With r2SCAN, we obtain for Be<sub>6</sub>Co (R-3, no. 148) a bulk modulus of 140 GPa. Calculations on AlCu<sub>3</sub>GeS<sub>5</sub> (Cc, no. 9) with r2SCAN yield a total magnetic moment per atom of 0.00 μB per atom. Calculations on AlCo<sub>4</sub>B<sub>4</sub> (Immm, no. 71) with r2SCAN yield a total magnetic moment per atom of 0.00 μB per atom. With LDA, we obtain for ErMg2Hg3 (P-3m1) a bulk modulus of 74 GPa.